Computed values

At the r2SCAN+rVV10 level, Rb2ErPuTe4 in P2/m shows a net non-4f magnetic moment of 0.00 μB per formula unit.
At the r²SCAN level, monoclinic GaRh3O6 in P2/m shows a ΔHf of -1.11 eV per atom.
According to r²SCAN, tetragonal manganese(II) borohydride (Mn(BH4)2) in I4_1/acd has a hole eff. mass (ab plane) of 8.0 mₑ and a hole eff. mass (c direction) of 6.4 mₑ.
According to r2SCAN+rVV10, C9H12INO3 in P21 has a mh* along b of 10 mₑ and a m*h,a of 11 mₑ.
According to r²SCAN, monoclinic CsCaAsO4 in P2_1/m has a volume of 18.6 A^3/atom.
According to r²SCAN, Zr3Co in Cmcm has an absorption cross section per unit volume of a small sphere in water from 400 to 700 nm of 13 μm²/μm³ and an absorption cross section per unit volume of a small sphere in water from 700 to 1350 nm of 4.1 μm²/μm³.
According to r²SCAN, tetragonal K4Al2Nb11O20F in I4/mmm has a Pugh's ratio B/G of 1.77, a longitudinal speed of sound of 7.16 km s⁻¹, a transverse sound velocity of 4.07 km s⁻¹, an average sound velocity of 4.52 km s⁻¹, a ΘD of 574 K and a κL,min of 1.5 W/mK.
At the r²SCAN level, tetragonal RuRh3Ga4 in P4/mmm (remark: metallic, and in good metals electrons carry most of the heat) shows an electronic thermal conductivity from the Wiedemann–Franz law at 300 K of 72 W/mK, a Pugh's ratio B/G of 2.25, a longitudinal speed of sound of 5.69 km s⁻¹, a transverse sound velocity of 3.01 km s⁻¹, an average sound velocity of 3.36 km s⁻¹, a ΘD of 420 K and a κL,min of 1.1 W/mK.
At the r²SCAN level, the 193Ir Mössbauer spectrum of Cs2IrF7 in C2/c shows an Ir IS vs. Ir metal of -0.91 mm/s.
According to r2SCAN+rVV10 shifted to the HSE06 gap, triclinic C30H38O6 in P-1 has a principal refractive index at 589 nm (57° from a) of 1.54, a principal refractive index at 589 nm (33° from a) of 1.79 and a n (λ = 589 nm, E at 25° to b) of 2.37.
At the r²SCAN level, triclinic MnNpO4(OH)2 in P-1 shows an electron effective mass mn* (density of states) of 18 mₑ, an effective density of states in the conduction band at 300 K of 2e+21 per cm³, a separation between the lowest conduction band and the next one of the same spin of 0.28 eV, an opposite-spin CB edge relative to the overall CB minimum of 0.10 eV, a hole effective mass of 0.83 mₑ and a hole density-of-states effective mass of 0.88 mₑ.
According to r²SCAN, LaMgRu in C2/m has an imaginary dielectric function ε2 (interband only) at 3 eV of 15 and an imaginary dielectric function ε2 (interband only) at 5 eV of 5.9.